First-principles data

Task: estimate the rev-vdW-DF2 result for orthorhombic ZrCoH$_3$ [Cmcm] (spin-polarized, FM) (remark: doubtful).
Answer: magnetic moment 0.04 μB per atom

Task: estimate the PBEsol result for cubic lead metastannate [Pm$\bar{3}$m] (keeping the PbTiO$_3$ lattice).
Answer: bulk elastic modulus 265 GPa

Q: What does PBE give for orthorhombic MoWSi$_4$ [Cmmm] ((100) in-plane biaxial strain of -1.5%)?
A: The theoretical band gap E$_g$ is 0.00 eV.

Task: estimate the PBEsol result for Li2GaAlO4 [C2/m] (+3% biaxial strain in the (010) plane).
Answer: hole conductivity effective mass (directional harmonic mean) 1.125 m0, elastic strain energy 13.27 meV per atom and average in-plane stress (tensile positive) 8.378 GPa